DFT results

crystal, space group, system, theory, remark, result, expt.
Co4CsO8, P63/mmc, -, r2SCAN, -, elastic shear modulus 19 GPa; Young modulus 52 GPa, -
Co2W3SiC(111), Fd-3m, slab: large, r2SCAN, -, r²SCAN ΔE_ads(N) -2.18 eV; r²SCAN ΔE_ads(O) -1.92 eV; r2SCAN-calculated ΔΔE_ads(N − O) -0.26 eV, -
BiSBr, P-3m1, -, rev-vdW-DF2, -, ρ 5.95 g cm⁻³; energy above the convex hull of competing phases 33 meV atom⁻¹, "BiSBr (Pnma): density = 6.83 g/cm³ (298 K, X-ray)"
RhSc3S6, Fdd2, -, r2SCAN+rVV10, -, formation energy per atom -1.71 eV per atom, -
ordered Rb0.25Na0.25Li1.5Si2O5, C2/m, -, HSE06, -, calculated band gap 6.07 eV, -
Pd4Fe, C2/m, -, r2SCAN, -, elastic shear modulus 58 GPa; Young modulus 157 GPa, -
spinel tritin tetranitride, -, -, r2SCAN+rVV10, -, formation energy per atom -0.02 eV per atom, -
ruthenium diboride (RuB2), Pmmn, -, r2SCAN, -, formation energy per atom -0.31 eV per atom, -
FeCa2O3I, P4/nmm, -, r2SCAN+rVV10, -, formation energy per atom -2.44 eV per atom, -
Pr10Ge6O27, P1, -, HSE06, 4f levels left out, calculated band gap 5.18 eV, -
Ti7O6N2, Fm-3m, -, r2SCAN, -, bulk modulus 233 GPa, -
MgBe2P2O8, P-3, -, r2SCAN, -, elastic shear modulus 77 GPa; Young modulus 192 GPa, -
sulvanite-type copper tantalum telluride, -, -, r2SCAN+rVV10, -, ρ 7.10 g cm⁻³; energy above the convex hull of competing phases -72 meV atom⁻¹; cohesive energy 4.11 eV per atom, -
lanthanum orthovanadate (LaVO4), I41/a, -, r2SCAN+U, -, calculated minimum direct band gap 3.64 eV, -
Fe6Co3Pd, P4/mmm, -, r2SCAN, -, ρ 8.54 g cm⁻³; energy above the convex hull of competing phases 29 meV atom⁻¹; cohesive energy 4.77 eV per atom; D(EF) 0.60 per eV per atom, -
diindium trisulfide (In2S3), I41/amd, (001) face, r2SCAN, -, ionization potential (IP) 6.14 eV, -
GeAs2Se, Pmc21, -, HSE06, -, calculated band gap 0.16 eV, -
NiMo3Ge3Si(11-20), R3, no spin, r2SCAN, -, E_surf 1.67 J/m², -
Si5As6O25, P-1, -, r2SCAN, -, ρ 3.44 g cm⁻³; energy above the convex hull of competing phases 40 meV atom⁻¹; cohesive energy 5.02 eV per atom, -
ZrSc4N4(101), C2/m, -, r2SCAN, -, E_surf 1.49 J/m², -
Ti10Mo7Al47, Pmmm, -, r2SCAN, -, elastic shear modulus 102 GPa; Young modulus 242 GPa, -
NaLa12Sn2VO24, P1, -, r2SCAN, -, mean atomic volume 17.2 Å³ per atom, -
V2La2BaO7(101), I4/mmm, -, r2SCAN, -, "molecular H2 adsorption energy (DFT, r2SCAN) -0.20 eV", -
Sc3CuSiS7(10-10), P63, -, r2SCAN, -, E_surf 0.51 J/m², -
BiW5Ti2Cs, P4/nmm, -, r2SCAN+rVV10, -, net spin moment 0.00 μB per atom, -
Sr15Co2Sc2Ti6O35, P-1, -, r2SCAN, -, maximum on-site magnetic moment 1.39 μB; saturation magnetisation μ_0M_s 0.00 T; E(lowest non-FM order) − E(FM) -2.8 meV per magnetic atom, -
Al3Co3Si(01-12), R-3m, -, r2SCAN, -, E_surf 1.97 J/m², -
LaNiGe, I41md, -, r2SCAN, -, net spin moment 0.00 μB per atom, -
SnGa2BeAs4, I-4, -, HSE06, -, calculated band gap 1.28 eV, -
Sb4Te3Se6, P-3m1, (01-12) surface, r2SCAN+rVV10, -, E_surf 0.24 J/m², -
Zr3Te2(001), I4/mmm, -, LDA, -, E_surf 0.16 J/m², -
Mg2B3C3, P63/mcm, compare: mixture, BEEF-vdW against the same mixture, -, formation energy from competing phases (BEEF-vdW) 80 meV atom⁻¹, -